Simulation summary

We ran r²SCAN+SOC on GaSb3SeTe5 in Pm, No. 6 (remark: doubtful: it includes the strain energy of another functional's geometry) and found that its enthalpy of formation is -0.17 eV per atom. We ran rVV10 on Si2TeS3 in Cm, No. 8 (remark: doubtful) and found that its hole effective mass (harmonic mean over directions) is 1.691 m_0. Experiment gives unstrained BaO2 (I4/mmm) a refractive index of 1.85 (at 589 nm, greatest principal value). We ran r2SCAN on tetragonal barium dioxide in I4/mmm, No. 139 (sheared by +3.6% between the [001] and [110] axes) and found that its lowest zone-center optical phonon frequency (negative if imaginary) is 168.3 1/cm, its mean electronic dielectric constant ε_∞ is 3.362 and its isotropically averaged refractive index n(λ → ∞) is 1.834. When Ga2AlNP2 in I-4m2 (+3% uniaxial strain along [001]) is calculated with PET-OMAD-S+D3(BJ) (machine-learned potential), the strain energy is 4.078 meV per atom and the σ (uniaxial, tension positive) is 2.835 GPa.